DFT results

Within AM05, PbRh6Sn in No. 12 (Cmmm ordering) is found to have a computed VBM–CBM gap of 0.00 eV.

GaAl2As3 in P3m1 (+3.6% biaxial strain in the (0001) plane) was studied in hybrid DFT (HSE06), where its computed minimum direct band gap equals 1.336 eV, its reciprocal of the direction-averaged inverse hole effective mass equals 0.206 m_0 and its direction-averaged in-plane stress σip (positive for tension) equals 5.525 GPa.